Computed values

TbBO3 in Ama2, orthorhombic by r²SCAN → hole mass along the a-axis 0.74 mₑ, b-axis hole effective mass 3.7 mₑ, hole effective mass along the c axis 13 mₑ
C18H20N8O2Pt in P-1, triclinic by r²SCAN+rVV10 → hole mass along the a-axis 1.6 mₑ
Sr2Fe2As2N in C2/m by r²SCAN → effective hole mass along a direction tilted 4° from the normal to the b–c plane 0.89 mₑ, hole eff. mass (4° from c) 3.1 mₑ, b-axis hole effective mass 3.5 mₑ
Ge3O4 in Pbam by r²SCAN → hole effective mass along the c axis 0.61 mₑ, hole mass along the a-axis 2.5 mₑ, b-axis hole effective mass 4.3 mₑ